Calculated properties

Crystal, Space group, System, Theory, Remark, Isotropic ⁹¹Zr hyperfine coupling a [MHz]
monoclinic ZrO2, P21/c, "C on O's site next to Si on Zr's site, charge +3, spin 1/2, on the O site with 3 Zr at a mean 2.09 Å, about C1 symmetry, nucleus: Zr with 7 O at 2.03 to 2.35 Å, 3.37 Å from the atom with the most spin", DD-PBE0 on HSE06 geometries, the isotropic part is numerically unsure by about 3 MHz; the isotropic part lacks core polarization, -6.29